Calculated properties

reconstructed clean m-HfO₂(001) surface, subsequently with O exchanged for 2 Cl (5.7 per nm²), recoil ejection of HfCl from the surface, HfCl launched outward along the surface normal with 10.42 eV, all its atoms at one velocity, 2 Hf-O and 3 Hf-Cl surface bonds, Hf 2.26 Å below the highest atom, 1.06 nm² cell at 0 K, single run, the outgoing fragment being the kicked atoms with any ligands still hanging on, minus any that broke away / r²SCAN molecular dynamics (remark: may be off, as the trajectory didn't conserve energy well) / kinetic energy of the departing fragment along the normal (at 344.74 fs): 0.35 eV / kinetic energy of the departing fragment along the normal (at 553.18 fs): 0.05 eV / kinetic energy of the departing fragment along the normal (at 734.17 fs): 0.29 eV / kinetic energy of the departing fragment along the normal (at 863.11 fs): 0.13 eV / kinetic energy of the departing fragment along the normal (at 960.09 fs): 0.37 eV
hydrogen-terminated silicon (111) surface (one H per topmost atom) after uptake of 1.7 HF per square nanometer, recoil ejection of Si from the surface, kick along the outward normal to the Si atom and not to its ligands, which has 1 Si-Si, 2 Si-F and 1 Si-H bonds to the surface or its ligands and lies 0.65 Å below the highest atom, 1.15 nm² cell at 0 K, one trajectory after a recoil of 5.19 eV, the departing fragment being the kicked atoms with any ligands that hung on them, less any that have broken away / r²SCAN molecular dynamics (remark: may be off, as the trajectory didn't conserve energy well) / kinetic energy of the departing fragment along the normal (at 21.96 fs): 1.45 eV / kinetic energy of the departing fragment along the normal (at 49.67 fs): 1.01 eV / kinetic energy of the departing fragment along the normal (at 81.43 fs): 0.74 eV / kinetic energy of the departing fragment along the normal (at 118 fs): 0.52 eV
GaN(0001), with three Cl for every four top Ga atoms, recoil ejection of GaCl from the surface, kick along the outward normal to the group GaCl as a whole with ligands that it shared with its neighbours, which has 3 Ga-N, 1 Ga-Cl and 1 Cl-Ga bonds to the surface and whose Ga lies 2.12 Å below the highest atom, 1.05 nm² cell at 0 K, one trajectory after a recoil of 8.724 eV, the departing fragment being the kicked atoms with any ligands that hung on them, less any that have broken away / r²SCAN molecular dynamics (remark: may be off, as the trajectory didn't conserve energy well) / kinetic energy of the departing fragment along the normal (at 201.44 fs): 0.21 eV / kinetic energy of the departing fragment along the normal (at 274.42 fs): 0.07 eV / kinetic energy of the departing fragment along the normal (at 395.12 fs): 0.26 eV / kinetic energy of the departing fragment along the normal (at 456.87 fs): 0.60 eV